Computed values

Formula  Case  Method  Remark  Result
a-InGaZnO4 (cooling rate 270 K/ps)  O atom (bonded to 3 In and 1 Ga; 3.69 Å from the defect) at an O vacancy holding one H (charge +1; as H on metal; the missing O was bonded to 1 In and 2 Zn; nearest metals Zn at 1.8 Å, In at 2.2 Å, Zn at 2.3 Å, In at 2.8 Å and Ga at 3.1 Å)  r²SCAN  not checked against measurements; a learned potential made the glass; includes a lasting rearrangement of the glass; without the cell's charged background, about 0.2 eV higher per unit of positive charge; with the core hole its sign may differ  initial-state O 1s binding-energy shift (relative to its element's mean in the defect-free film) -0.13 eV; initial-state O 1s binding-energy shift (relative to the same atom without the defect) 0.17 eV
amorphous In-Zn oxide (In:Zn = 1:3)  O atom (neighbours Zn at 1.98 Å (which has 4 O), In at 2.06 Å (5 O), Zn at 2.07 Å (4 O), In at 2.17 Å (5 O); 3.47 Å from the defect) at an O vacancy (charge +2; the missing O was bonded to 1 In and 3 Zn; nearest metals Zn at 1.7 Å, In at 2.0 Å, Zn at 2.6 Å, Zn at 3.1 Å and Zn at 3.2 Å)  r²SCAN  not checked against measurements; a learned potential made the glass; without the cell's charged background, about 0.2 eV higher per unit of positive charge; with the core hole its sign may differ  initial-state O 1s binding-energy shift (relative to its element's mean in the defect-free film) -0.51 eV; initial-state O 1s binding-energy shift (relative to the same atom without the defect) -0.42 eV
amorphous indium gallium zinc oxide with an atomic ratio of In:Ga:Zn = 3:2:1  O atom (bonded to 3 In and 1 Ga; 3.21 Å from the defect) at an O vacancy (charge +2; the missing O was bonded to 2 In and 1 Ga; nearest metals In at 2.0 Å, In at 2.4 Å, Ga at 2.6 Å, Ga at 3.0 Å and Ga at 3.4 Å)  r²SCAN  not checked against measurements; a learned potential made the glass; without the cell's charged background, about 0.2 eV higher per unit of positive charge; with the core hole its sign may differ  initial-state O 1s binding-energy shift (relative to its element's mean in the defect-free film) 0.22 eV; initial-state O 1s binding-energy shift (relative to the same atom without the defect) -0.09 eV
amorphous Ga-Zn oxide (Ga:Zn = 5:1)  O atom (bonded to 3 Ga; 2.86 Å from the defect) (the higher in shift of 2 such) at interstitial H (charge +1; as a hydroxyl; nearest metals Ga at 2.4 Å, Ga at 2.6 Å, Ga at 2.6 Å, Ga at 2.8 Å and Ga at 3.4 Å)  r²SCAN  not checked against measurements; a learned potential made the glass; includes a lasting rearrangement of the glass; without the cell's charged background, about 0.2 eV higher per unit of positive charge; with the core hole its sign may differ  initial-state O 1s binding-energy shift (relative to its element's mean in the defect-free film) 0.06 eV; initial-state O 1s binding-energy shift (relative to the same atom without the defect) 0.05 eV
amorphous indium gallium zinc oxide with an atomic ratio of In:Ga:Zn = 3:1:1  O atom (bonded to 3 In and 1 Zn; 3.05 Å from the defect) at an O vacancy (charge 0; the missing O was bonded to 3 In and 1 Ga; nearest metals In at 1.7 Å, Ga at 1.7 Å, In at 2.6 Å, In at 2.8 Å and In at 3.5 Å)  r²SCAN  not checked against measurements; a learned potential made the glass; with the core hole its sign may differ  initial-state O 1s binding-energy shift (relative to its element's mean in the defect-free film) -0.20 eV; initial-state O 1s binding-energy shift (relative to the same atom without the defect) 0.01 eV
a-InGaO (In:Ga = 3:1)  O atom (bonded to 3 In and 1 Ga; 1.78 Å from the defect) at an O vacancy (charge +2; the missing O was bonded to 2 In and 1 Ga; nearest metals In at 2.1 Å, Ga at 2.4 Å, In at 2.8 Å, In at 3.1 Å and In at 3.5 Å)  r²SCAN  not checked against measurements; a learned potential made the glass; includes a lasting rearrangement of the glass; without the cell's charged background, about 0.2 eV higher per unit of positive charge; with the core hole its sign may differ  initial-state O 1s binding-energy shift (relative to its element's mean in the defect-free film) 0.77 eV; initial-state O 1s binding-energy shift (relative to the same atom without the defect) 0.57 eV
amorphous Ga-Zn oxide (Ga:Zn = 2:1)  O atom (bonded to 3 Ga; 3.48 Å from the defect) at an O vacancy holding one H (charge +1; as H on metal; the missing O was bonded to 2 Ga and 1 Zn; nearest metals Ga at 1.8 Å, Zn at 2.2 Å, Ga at 2.8 Å, Ga at 3.1 Å and Ga at 3.3 Å)  r²SCAN  not checked against measurements; a learned potential made the glass; without the cell's charged background, about 0.2 eV higher per unit of positive charge; with the core hole its sign may differ  initial-state O 1s binding-energy shift (relative to its element's mean in the defect-free film) 0.81 eV; initial-state O 1s binding-energy shift (relative to the same atom without the defect) -0.10 eV
a-InGaO (In:Ga = 2:1)  O atom (bonded to 2 In and 1 Ga; 2.53 Å from the defect) at an O vacancy holding one H (charge -1; as H on metal; the missing O was bonded to 3 In and 1 Ga; nearest metals In at 1.7 Å, Ga at 2.2 Å, In at 2.2 Å, Ga at 2.5 Å and Ga at 3.5 Å)  r²SCAN  not checked against measurements; a learned potential made the glass; metals trap two of the electrons, and in HSE06 such forms are almost never as stable as charge +1; without the cell's charged background, about 0.2 eV higher per unit of positive charge; with the core hole its sign may differ  initial-state O 1s binding-energy shift (relative to its element's mean in the defect-free film) 0.04 eV; initial-state O 1s binding-energy shift (relative to the same atom without the defect) 0.62 eV
amorphous Ga2O3  O atom (bonded to 3 Ga; to 2 Ga without the defect; 3.02 Å from the defect) at an O vacancy holding one H (charge -1; as H on metal; the missing O was bonded to 3 Ga; nearest metals Ga at 1.7 Å, Ga at 1.9 Å, Ga at 2.3 Å, Ga at 3.4 Å and Ga at 3.6 Å)  r²SCAN  not checked against measurements; a learned potential made the glass; metals trap two of the electrons, and in HSE06 such forms are almost never as stable as charge +1; without the cell's charged background, about 0.2 eV higher per unit of positive charge; with the core hole its sign may differ  initial-state O 1s binding-energy shift (relative to its element's mean in the defect-free film) -0.14 eV; initial-state O 1s binding-energy shift (relative to the same atom without the defect) 0.38 eV
amorphous indium gallium zinc oxide with an atomic ratio of In:Ga:Zn = 2:1:1  O atom (neighbours Zn at 1.97 Å (which has 4 O), In at 2.13 Å (5 O), In at 2.19 Å (5 O), In at 2.22 Å (5 O)), quenched, defect-free, sample ID 1  r²SCAN  not checked against measurements; a learned potential made the glass  initial-state O 1s binding-energy shift (relative to its element's mean in the defect-free film) 0.51 eV
amorphous indium gallium zinc oxide with an atomic ratio of In:Ga:Zn = 4:1:1  O atom (bonded to 4 In; 3.20 Å from the defect) at an O vacancy holding two H (charge +2; as one H on metal and a hydroxyl; the missing O was bonded to 3 In and 1 Zn; nearest metals Zn at 1.9 Å, In at 2.1 Å, In at 2.2 Å, In at 2.4 Å and In at 3.6 Å)  r²SCAN  not checked against measurements; a learned potential made the glass; without the cell's charged background, about 0.2 eV higher per unit of positive charge; with the core hole its sign may differ  initial-state O 1s binding-energy shift (relative to its element's mean in the defect-free film) 0.20 eV; initial-state O 1s binding-energy shift (relative to the same atom without the defect) 0.13 eV
amorphous indium gallium zinc oxide with an atomic ratio of In:Ga:Zn = 1:1:2  O atom (bonded to 4 Zn; 3.33 Å from the defect) at an O vacancy holding one H (charge -1; as H on metal; the missing O was bonded to 1 Ga and 2 Zn; nearest metals Zn at 1.6 Å, Zn at 1.9 Å, Ga at 2.0 Å, Zn at 2.9 Å and Ga at 3.3 Å)  r²SCAN  not checked against measurements; a learned potential made the glass; it may ionize in a larger cell; metals trap two of the electrons, and in HSE06 such forms are almost never as stable as charge +1; without the cell's charged background, about 0.2 eV higher per unit of positive charge; with the core hole its sign may differ  initial-state O 1s binding-energy shift (relative to its element's mean in the defect-free film) 0.04 eV; initial-state O 1s binding-energy shift (relative to the same atom without the defect) -0.11 eV
amorphous indium gallium zinc oxide with an atomic ratio of In:Ga:Zn = 1:3:2  O atom (bonded to 1 In, 1 Ga and 1 Zn; 2.72 Å from the defect) at an O vacancy holding two H (charge 0; as two H on metals; the missing O was bonded to 2 In, 1 Ga and 1 Zn; nearest metals In at 1.6 Å, Ga at 1.8 Å, Zn at 2.7 Å, In at 3.3 Å and Ga at 3.8 Å)  r²SCAN  not checked against measurements; a learned potential made the glass; the structure isn't a minimum in HSE06; includes a lasting rearrangement of the glass; with the core hole its sign may differ  initial-state O 1s binding-energy shift (relative to its element's mean in the defect-free film) -0.06 eV; initial-state O 1s binding-energy shift (relative to the same atom without the defect) 0.05 eV
amorphous In-Ga-Zn oxide (In:Ga:Zn = 1:2:1)  O atom (bonded to 1 In and 2 Ga; 3.72 Å from the defect) at an O vacancy holding one H (charge +1; as H on metal; the missing O was bonded to 1 In and 2 Ga; nearest metals Ga at 1.9 Å, In at 2.0 Å, Ga at 2.9 Å, In at 3.1 Å and Zn at 3.3 Å)  r²SCAN  not checked against measurements; a learned potential made the glass; includes a lasting rearrangement of the glass; without the cell's charged background, about 0.2 eV higher per unit of positive charge; with the core hole its sign may differ  initial-state O 1s binding-energy shift (relative to its element's mean in the defect-free film) 0.28 eV; initial-state O 1s binding-energy shift (relative to the same atom without the defect) -0.28 eV
amorphous In-Ga-Zn oxide (In:Ga:Zn = 5:1:6)  O atom (neighbours In at 2.11 Å (which has 5 O), In at 2.17 Å (5 O), In at 2.20 Å (5 O); 2.7 Å from the defect) at interstitial H (charge -1; as H on metal; nearest metals Zn at 1.7 Å, In at 2.0 Å, In at 2.8 Å, In at 3.0 Å and Zn at 3.1 Å)  r²SCAN  not checked against measurements; a learned potential made the glass; usually not the lowest form at this charge; without the cell's charged background, about 0.2 eV higher per unit of positive charge; with the core hole its sign may differ  initial-state O 1s binding-energy shift (relative to its element's mean in the defect-free film) -0.56 eV; initial-state O 1s binding-energy shift (relative to the same atom without the defect) -0.50 eV
amorphous In-Zn oxide (In:Zn = 1:2)  O atom (bonded to 2 In and 2 Zn; 3.27 Å from the defect) at an O vacancy (charge 0; the missing O was bonded to 2 In and 2 Zn; nearest metals In at 1.5 Å, Zn at 1.9 Å, In at 2.6 Å, Zn at 3.0 Å and Zn at 3.0 Å)  r²SCAN  not checked against measurements; a learned potential made the glass; with the core hole its sign may differ  initial-state O 1s binding-energy shift (relative to its element's mean in the defect-free film) -0.08 eV; initial-state O 1s binding-energy shift (relative to the same atom without the defect) 0.07 eV
amorphous In-Ga oxide (In:Ga = 1:1)  O atom (bonded to 2 In and 1 Ga; 2.74 Å from the defect) at interstitial H (charge -1; as a hydroxyl; nearest metals Ga at 2.3 Å, In at 2.5 Å, In at 2.7 Å, In at 2.7 Å and In at 2.9 Å)  r²SCAN  not checked against measurements; a learned potential made the glass; metals trap two of the electrons, and in HSE06 such forms are almost never as stable as charge +1; without the cell's charged background, about 0.2 eV higher per unit of positive charge; with the core hole its sign may differ  initial-state O 1s binding-energy shift (relative to its element's mean in the defect-free film) 0.07 eV; initial-state O 1s binding-energy shift (relative to the same atom without the defect) -0.48 eV
amorphous indium gallium zinc oxide with an atomic ratio of In:Ga:Zn = 10:1:1  O atom (bonded to 3 In and 1 Ga; 3.48 Å from the defect) at an O vacancy (charge 0; the missing O was bonded to 3 In; nearest metals In at 1.9 Å, In at 2.0 Å, In at 2.3 Å, In at 3.5 Å and In at 3.8 Å)  r²SCAN  not checked against measurements; a learned potential made the glass; it may ionize in a larger cell; with the core hole its sign may differ  initial-state O 1s binding-energy shift (relative to its element's mean in the defect-free film) 0.25 eV; initial-state O 1s binding-energy shift (relative to the same atom without the defect) -0.18 eV
amorphous In-Ga-Zn oxide (In:Ga:Zn = 3:1:2)  O atom (bonded to 2 In and 1 Ga; 3.27 Å from the defect) at an O vacancy (charge +2; the missing O was bonded to 3 In and 1 Zn; nearest metals Zn at 1.9 Å, In at 1.9 Å, In at 2.6 Å, In at 2.9 Å and In at 3.0 Å)  r²SCAN  not checked against measurements; a learned potential made the glass; without the cell's charged background, about 0.2 eV higher per unit of positive charge; with the core hole its sign may differ  initial-state O 1s binding-energy shift (relative to its element's mean in the defect-free film) 0.07 eV; initial-state O 1s binding-energy shift (relative to the same atom without the defect) -0.23 eV
amorphous indium gallium zinc oxide with an atomic ratio of In:Ga:Zn = 2:2:1  O atom (bonded to 2 In and 1 Ga; 3.17 Å from the defect) at interstitial H (charge +1; as a hydroxyl; nearest metals Zn at 2.4 Å, Zn at 2.6 Å, In at 2.7 Å, In at 2.7 Å and In at 2.8 Å)  r²SCAN  not checked against measurements; a learned potential made the glass; without the cell's charged background, about 0.2 eV higher per unit of positive charge; with the core hole its sign may differ  initial-state O 1s binding-energy shift (relative to its element's mean in the defect-free film) -0.21 eV; initial-state O 1s binding-energy shift (relative to the same atom without the defect) 0.07 eV
amorphous In-Ga-Zn oxide (In:Ga:Zn = 2:1:2)  O atom (bonded to 2 In and 1 Zn; 3.34 Å from the defect) at interstitial H (charge +1; as a hydroxyl; nearest metals In at 2.6 Å, Zn at 2.7 Å, In at 2.7 Å, In at 2.7 Å and In at 2.8 Å)  r²SCAN  not checked against measurements; a learned potential made the glass; without the cell's charged background, about 0.2 eV higher per unit of positive charge; with the core hole its sign may differ  initial-state O 1s binding-energy shift (relative to its element's mean in the defect-free film) -0.20 eV; initial-state O 1s binding-energy shift (relative to the same atom without the defect) 0.04 eV
amorphous In2O3  O atom (bonded to 4 In; 3.37 Å from the defect) at an O vacancy (charge +2; the missing O was bonded to 3 In; nearest metals In at 2.2 Å, In at 2.4 Å, In at 2.6 Å, In at 3.2 Å and In at 3.6 Å)  r²SCAN  not checked against measurements; a learned potential made the glass; without the cell's charged background, about 0.2 eV higher per unit of positive charge; with the core hole its sign may differ  initial-state O 1s binding-energy shift (relative to its element's mean in the defect-free film) 0.03 eV; initial-state O 1s binding-energy shift (relative to the same atom without the defect) -0.04 eV
amorphous indium gallium zinc oxide with an atomic ratio of In:Ga:Zn = 1:3:6  O atom (bonded to 4 Zn; 3.75 Å from the defect) at an O vacancy (charge +2; the missing O was bonded to 2 Ga and 2 Zn; nearest metals Zn at 2.4 Å, Ga at 2.4 Å, Zn at 2.5 Å, Ga at 3.0 Å and Zn at 3.1 Å)  r²SCAN  not checked against measurements; a learned potential made the glass; without the cell's charged background, about 0.2 eV higher per unit of positive charge; with the core hole its sign may differ  initial-state O 1s binding-energy shift (relative to its element's mean in the defect-free film) -0.04 eV; initial-state O 1s binding-energy shift (relative to the same atom without the defect) -0.21 eV
amorphous indium gallium zinc oxide with an atomic ratio of In:Ga:Zn = 1:1:4  O atom (neighbours Ga at 1.86 Å (which has 4 O), Zn at 1.90 Å (4 O), Zn at 1.96 Å (4 O), Zn at 2.09 Å (5 O)), quenched, defect-free, sample ID 1  r²SCAN  not checked against measurements; a learned potential made the glass  initial-state O 1s binding-energy shift (relative to its element's mean in the defect-free film) -0.08 eV
amorphous Ga-Zn oxide (Ga:Zn = 1:5)  O atom (bonded to 4 Zn; 2.99 Å from the defect) at an O vacancy holding one H (charge -1; as H on metal; the missing O was bonded to 1 Ga and 2 Zn; nearest metals Zn at 1.8 Å, Zn at 2.1 Å, Zn at 2.7 Å, Zn at 2.7 Å and Ga at 2.9 Å)  r²SCAN  not checked against measurements; a learned potential made the glass; metals trap two of the electrons, and in HSE06 such forms are almost never as stable as charge +1; without the cell's charged background, about 0.2 eV higher per unit of positive charge; with the core hole its sign may differ  initial-state O 1s binding-energy shift (relative to its element's mean in the defect-free film) -0.43 eV; initial-state O 1s binding-energy shift (relative to the same atom without the defect) -0.04 eV